According to r²SCAN+U, trigonal CsK$_2$Na$_3$Mo$_6$O$_{12}$ (space group P$\bar{3}$m1) (temperature: 300) (remark: without scattering by spins) has a r2SCAN+U BTE mean phonon thermal conductivity at 300 K neglecting phonon-isotope scattering of 11.07 W/(m K). At the r²SCAN+U level, rhombohedral CuBe$_3$AlO$_5$ (space group R3m) (temperature: 300) shows a r2SCAN+U BTE mean phonon thermal conductivity at 300 K neglecting phonon-isotope scattering of 89.47 W/(m K), a four-phonon scattering fraction for heat-carrying modes at 300 K from the Boltzmann transport equation with r2SCAN+U of 5.0 % and a r2SCAN+U BTE phonon MFP at 50% thermal conductivity accumulation at 300 K of 52.4 nm. According to r²SCAN+U, monoclinic Nd$_3$Ni$_2$TaO$_9$ (space group P2$_1$/c) (remark: without scattering by spins) has a r2SCAN+U BTE mean phonon thermal conductivity at 300 K neglecting phonon-isotope scattering of 3.22 W/(m K). At the r²SCAN+U+rVV10 level, KCoO2 (space group Pbca) (temperature: 300) (remark: without scattering by spins) shows a r2SCAN+U BTE mean phonon thermal conductivity at 300 K neglecting phonon-isotope scattering of 1.54 W/(m K). At the r²SCAN+U level, rhombohedral Mg$_{15}$NiO$_{16}$ (space group R$\bar{3}$m) (temperature: 300) (remark: without scattering by spins) shows a r2SCAN+U BTE mean phonon thermal conductivity at 300 K neglecting phonon-isotope scattering of 30.79 W/(m K).